rev-vdW-DF2//r²SCAN+rVV10 predicts that the reaction I(g) → I(surface) on originally adsorbate-free Si(100) with buckled dimer rows in p(2×2) order, with 5.1 I nm⁻² added by adsorption (1.18 nm² surface cell) (remark: r2SCAN+rVV10 missed its lab check on metals) has a mean energy of reaction for building up this coverage from zero of -2.93 eV.

rev-vdW-DF2//r²SCAN+rVV10 gives the reaction 1/2 Br2(g) → Br(surface) on Br-adsorbed Mo(211) (θ = 12.4 Br/nm², initially adsorbate-free surface) (0.97 nm² surface cell) (remark: r2SCAN+rVV10 missed its lab check; a rebuilt layer, which a real surface needn't reach; r2SCAN+rVV10's magnetism here may be an artefact) a mean energy of reaction for building up this coverage from zero of -1.89 eV and an avg. reaction energy, initial coverage 8.3 nm⁻², final coverage as stated of -0.35 eV.

r²SCAN+rVV10 gives the reaction H(g) → H(surface) on clean (100) surface of cubic TaN after uptake of 15.6 H atoms/nm² (0.77 nm² surface cell) (remark: not checked against measurements; a rebuilt layer, which a real surface needn't reach; r2SCAN+rVV10's magnetism here may be an artefact; the slab may be too thin; the starting surface has a lower form) a mean energy of reaction for building up this coverage from zero of -2.78 eV.

rev-vdW-DF2//r²SCAN+rVV10 gives the reaction 1/2 O2(g) → O(surface) on diamond(100)-(2×1), with one H on each dimer atom, after adsorbing 15.8 O per nm² (1.01 nm² surface cell) (remark: r2SCAN+rVV10 missed its lab check on metals) a mean energy of reaction for building up this coverage from zero of -1.68 eV and an avg. reaction energy, initial coverage 7.9 nm⁻², final coverage as stated of -1.50 eV.

RPBE//r²SCAN+rVV10 gives the reaction HBr(g) → HBr(surface, split or whole) on MgO(100) slab with 5.7 HBr per nm² adsorbed on its originally bare surface (1.41 nm² surface cell) (remark: not checked against measurements; a rebuilt layer, which a real surface needn't reach) an avg. reaction energy, initial coverage 2.8 nm⁻², final coverage as stated of -0.56 eV.

RPBE//r²SCAN+rVV10 predicts that the reaction N(surface) + 3/2 F2(g) → 3 F(surface) + 1/2 N2(g) on initially bare ZrN(100) after substitution of 1.2 N per nm², each by 3 F (0.84 nm² surface cell) (remark: not checked against measurements) has a mean energy of reaction for building up this coverage from zero of -11.03 eV.

r²SCAN+rVV10 predicts that the reaction N(surface) + 3/2 Br2(g) → 3 Br(surface) + 1/2 N2(g) on rearranged form of bare β-Si3N4(0001), after replacing 0.7 N per nm² by 3 Br each (1.50 nm² cell) (remark: not checked against measurements; a rebuilt layer, which a real surface needn't reach; its edge-sharing tetrahedra may be unusually reactive) has a mean energy of reaction for building up this coverage from zero of -7.03 eV.

RPA@PBEsol//r²SCAN+rVV10 predicts that the reaction HF(g) → HF(surface, split or whole) on AlN(0001) with three F for every four top Al atoms, after adsorption of 2.0 HF per nm² (1.00 nm² surface cell) (remark: not checked against measurements; a rebuilt layer, which a real surface needn't reach; the polar slab has an unscreened field) has a mean energy of reaction for building up this coverage from zero of -1.94 eV.

RPBE//r²SCAN+rVV10 predicts that the reaction O(surface) + H2S(g) → S(surface) + H2O(g) on initially bare rutile SnO2(110), after replacing 0.8 O per nm² by S (1.29 nm² surface cell) (remark: not checked against measurements; sensitive to the slab's thickness) has a mean energy of reaction for building up this coverage from zero of -0.53 eV.

r²SCAN+rVV10 gives the reaction N(surface) + 3 HF(g) → 3 F(surface) + NH3(g) on GaN(10-10) with Ga–F and N–H capping, one per top atom, after 3.0 N per nm² have each given way to 3 F (0.99 nm² surface cell) (remark: not checked against measurements; a rebuilt layer, which a real surface needn't reach) a mean energy of reaction for building up this coverage from zero of -1.77 eV and an avg. reaction energy, initial coverage 2.0 nm⁻², final coverage as stated of -2.13 eV.

rev-vdW-DF2//r²SCAN+rVV10 gives the reaction 1/2 N2(g) → N(surface) on initially bare Rh(100), after adsorbing 3.5 N per nm² (1.15 nm² cell) (remark: r2SCAN+rVV10 missed its lab check) a mean energy of reaction for building up this coverage from zero of -0.59 eV and an avg. reaction energy, initial coverage 0.9 nm⁻², final coverage as stated of -0.59 eV.

r²SCAN+rVV10 predicts that the reaction O(surface) + F2(g) → 2 F(surface) + 1/2 O2(g) on rearranged form of fluorinated hexagonal La2O3(0001), with F, after replacing 2.5 O per nm² by 2 F each (1.20 nm² cell) (remark: not checked against measurements; a rebuilt layer, which a real surface needn't reach) has a mean energy of reaction for building up this coverage from zero of -5.51 eV.

HSE06//r²SCAN+rVV10 predicts that the reaction HCl(g) → HCl(surface, split or whole) on initially bare a-InGaZnO4 with 3.4 HCl adsorbed per nm² (1.16 nm² surface cell) (remark: not checked against measurements; a rebuilt layer, which a real surface needn't reach; one patch of a glass that a learned potential made) has a mean energy of reaction for building up this coverage from zero of -2.11 eV and an avg. reaction energy, initial coverage 1.7 nm⁻², final coverage as stated of -2.02 eV.

RPBE//r²SCAN+rVV10 predicts that the reaction HCl(g) → Cl(surface) + 1/2 H2(g) on initially bare 4H-SiC(11-20), after adsorbing 7.5 Cl per nm² (1.07 nm² cell) (remark: r2SCAN+rVV10 missed its lab check on metals) has a mean energy of reaction for building up this coverage from zero of -0.78 eV.

HSE06//r²SCAN+rVV10 predicts that the reaction 1/2 Cl2(g) → Cl(surface) on Cl adsorbed on clean In0.5Ga0.5As(110), coverage 12.3 nm⁻² (1.46 nm² surface cell) (remark: r2SCAN+rVV10 missed its lab check on metals; a rebuilt layer, which a real surface needn't reach; the alloy is an ordered stand-in) has a mean energy of reaction for building up this coverage from zero of -1.44 eV and an avg. reaction energy, initial coverage 11.0 nm⁻², final coverage as stated of -1.20 eV.

RPBE//r²SCAN+rVV10 gives the reaction 1/2 F2(g) → F(surface) on initially bare Ru(10-10), after adsorbing 2.2 F per nm² (0.92 nm² cell) (remark: r2SCAN+rVV10 missed its lab check; not fully relaxed; r2SCAN+rVV10's magnetism here may be an artefact) a mean energy of reaction for building up this coverage from zero of -3.08 eV and an avg. reaction energy, initial coverage 1.1 nm⁻², final coverage as stated of -3.08 eV.

RPBE//r²SCAN+rVV10 gives the reaction O(surface) + 2 HF(g) → 2 F(surface) + H2O(g) on initially bare anatase TiO2(001), after replacing 10.9 O per nm² by 2 F each (1.28 nm² cell) (remark: not checked against measurements; a rebuilt layer, which a real surface needn't reach; the starting surface has a lower form) a mean energy of reaction for building up this coverage from zero of -1.12 eV and an avg. reaction energy, initial coverage 7.0 nm⁻², final coverage as stated of -0.66 eV.

RPBE//r²SCAN+rVV10 gives the reaction H2O(g) → O(surface) + H2(g) on O-adsorbed Ir(111) (θ = 1.3 O/nm², initially adsorbate-free surface) (0.76 nm² surface cell) (remark: r2SCAN+rVV10 missed its lab check) a mean energy of reaction for building up this coverage from zero of 0.90 eV.

rev-vdW-DF2//r²SCAN+rVV10 gives the reaction 1/2 Cl2(g) → Cl(surface) on initially bare InP(110), after adsorbing 4.1 Cl per nm² (1.47 nm² cell) (remark: r2SCAN+rVV10 missed its lab check on metals; a rebuilt layer, which a real surface needn't reach) an avg. reaction energy, initial coverage 2.7 nm⁻², final coverage as stated of -1.80 eV.

r²SCAN+rVV10 predicts that the reaction H2O(g) → O(surface) + H2(g) on initially bare Ag(100), after adsorbing 0.8 O per nm² (1.33 nm² cell) (remark: this method missed its lab check) has a mean energy of reaction for building up this coverage from zero of 1.47 eV.

RPBE//r²SCAN+rVV10 predicts that the reaction O(surface) + 2 HF(g) → 2 F(surface) + H2O(g) on rearranged form of bare monoclinic ZrO2(001), after replacing 2.8 O per nm² by 2 F each (1.07 nm² cell) (remark: not checked against measurements) has a mean energy of reaction for building up this coverage from zero of -2.09 eV and an avg. reaction energy, initial coverage 0.9 nm⁻², final coverage as stated of -1.91 eV.

rev-vdW-DF2//r²SCAN+rVV10 gives the reaction O(surface) + H2S(g) → S(surface) + H2O(g) on initially bare tetragonal SrTiO3(001), SrO-ended, after replacing 14.9 O per nm² by S (1.21 nm² surface cell) (remark: not checked against measurements; a rebuilt layer, which a real surface needn't reach; the slab may be too thin) a mean energy of reaction for building up this coverage from zero of 0.34 eV and an avg. reaction energy, initial coverage 9.9 nm⁻², final coverage as stated of 0.72 eV.

RPBE//r²SCAN+rVV10 predicts that the reaction F(g) → F(surface) on F-adsorbed Nb(110) (θ = 6.5 F/nm², initially adsorbate-free surface) (0.92 nm² surface cell) (remark: r2SCAN+rVV10 missed its lab check) has a mean energy of reaction for building up this coverage from zero of -5.38 eV.

r²SCAN+rVV10 gives the reaction 1/2 F2(g) → F(surface) on initially bare W(100), after adsorbing 7.5 F per nm² (0.80 nm² cell) (remark: this method missed its lab check; r2SCAN+rVV10's magnetism here may be an artefact) a mean energy of reaction for building up this coverage from zero of -4.80 eV and an avg. reaction energy, initial coverage 5.0 nm⁻², final coverage as stated of -4.82 eV.